Calculated properties

GGA-PBEsol run on Cd1 Mg1 Sn8 Te10 (P4/m) finished: volume = 30.2 Å³ per atom
r2SCAN+rVV10 run on S1 Te1 W1, V_Te[0] center in a sheet, 48-site supercell, all Δμ = 0 relative to the elemental phases finished: formation energy = 1.62 eV
GGA-PBEsol run on O7 Sr1 V3 (Pmmn), Fe_V center (10-fold site), 1 of 12 replaced (remark: doubtful: the moment doesn't fit the electron count, so bands are partly filled on this k-mesh) finished: net spin moment of the cell = 14.43 μB, largest spin moment on one atom = 3.257 μB
HISS run on Cd2 Mn3 O8 (C2/m) (remark: not the ground state) finished: calculated band gap = 3.89 eV
PET-MAD-S 1.6 (machine-learned potential) run on YIr2P2 (P4/nmm) finished: volume = 16.0 Å³ per atom
HSE run on Al3 Ru1 Sc3 Sn2 (P6̄2m), Hf_Sc center, 1 of 9 replaced finished: substitution energy = 0.58 eV
LDA run on Co1 P2 Ru1 Sc1 (I4̄m2) finished: density of states within about 0.2 eV of the Fermi level = 0.462 states/eV per atom
HISS run on La3LuO6 (R-3), S substituting for O (site 1 of 2), 1 in 24 finished: calculated widest gap near the Fermi level = 5.396 eV, calculated gap between filled and empty levels = 5.396 eV
HSE run on Mg2 Na1 P2 Rb1 (P4mm) finished: calculated widest gap near the Fermi level = 1.914 eV, calculated gap between filled and empty levels = 1.914 eV
HSE12 run on Co1 Ir2 Ni1, slab cut parallel to the (100) plane, thickness ≈ 7 Å, Fe substituted for the outermost Co finished: largest spin moment on one atom = 3.594 μB
r²SCAN run on TaNi (P4/mmm), neutral Ta-on-Ni antisite, 32-atom cell, Ni-rich finished: formation energy = 1.81 eV
r²SCAN run on (100)-oriented Cd1 Na2 S4 Sn1 surface (I4̄), 16.1 Å thick film finished: electron affinity = 3.96 eV
rVV10 run on Mo1 S3 Se1 W1 (C2/m), two-dimensional (2D) nanosheet, thickness 1 layer (remark: doubtful) finished: electron affinity = 4.02 eV
r²SCAN run on (101)-oriented Al3 Co2 Cu1 surface (P4/mmm), 5.4 Å thick film finished: spin polarisation near the Fermi level = 19.02 %, largest spin moment on one atom = 1.589 μB
HISS run on CaO4Cl2, neutral Ca vacancy in a sheet, 28-atom cell finished: calculated widest gap near the Fermi level = 4.712 eV, calculated gap between filled and empty levels = 0.000 eV, net spin moment of the cell = 2 μB, largest spin moment on one atom = 0.082 μB
HISS run on Bi1 La2 Te1 (R3̄m), P_Te center, 1 of 7 replaced finished: density of states within about 0.4 eV of the Fermi level = 0.351 states/eV per atom